[HSE06 ΔSCF on r2SCAN geometries] amorphous gallium zinc oxide with an atomic Ga:Zn ratio of 2:1, Ga atom (neighbours O at 1.81, 1.83 and 1.96 Å; H at 1.68 Å; nearest metal Ga at 2.85 Å; 1.68 Å from the defect) at an O vacancy holding two H (charge +2; as one H on metal and a hydroxyl; the missing O was bonded to 2 Ga and 1 Zn; nearest metals Ga at 1.8 Å, Ga at 1.9 Å, Zn at 3.2 Å, Ga at 3.4 Å and Ga at 3.5 Å) (remark: not checked against measurements; a learned potential made the glass; without the cell's charged background, about 0.2 eV higher per unit of positive charge): EB(Ga 2p) − ⟨EB(Ga 2p, defect-free film)⟩ = 0.55 eV
[HISS] substitutional carbon (C_O) with additional fluorine near the a-Al2O3/a-InGaZnO4 heterointerface, a-InGaZnO4 side of interface 2, d = 6.3 Å (remark: one site in one model; one charge is only metastable; the glass itself may hold the carrier; includes a wider rearrangement of the stack; its depth differs with its charge; the same calculation in HSE06 missed its lab check): E(+5/+4) − EV, with EV of amorphous InGaZnO4 = 3.61 eV
[r2SCAN] normal Si–Si bond plus one extra H atom near the interface of SiO2 with Si0.5Ge0.5(001) pseudomorphically strained to Si, d_int = 1.6 Å (in Si0.5Ge0.5, from interface #1) (remark: one site in one model; its depth differs with its charge; this method missed its lab check): Si-H bond length, charge state -1 = 1.527 Å, harmonic Si-H bond-stretching frequency, q = -1 = 1920 cm⁻¹, anharmonic ν(Si-H), q = -1 = 1838 cm⁻¹, harmonic Si-D stretching-mode wavenumber in the -1 charge state = 1382 cm⁻¹, anharmonic ν(Si-D), q = -1 = 1339 cm⁻¹
[HSE06 ΔSCF on r2SCAN+rVV10 geometries] hydroxylated anatase TiO2(001), with 4.7 terminal OH per nm², Ti atom (in C6H16N2Ti; bonded to 2 N, and to 2 O of the surface) of the adsorbed product of the step O-H* + O-Ti(NEtMe)3* → (O)2Ti(NEtMe)2* + HNEtMe (earlier: Ti(NEtMe)4 binds at O-H and loses NEtMe as HNEtMe), coverage 0.78 per nm² (remark: its lab check passed, but had no case like this; the real surface's full reconstruction is left out; the product may have lower forms; less sure for a transition metal in a compound): EB(Ti 2p3/2) − EB(substrate Ti 2p3/2) = -2.01 eV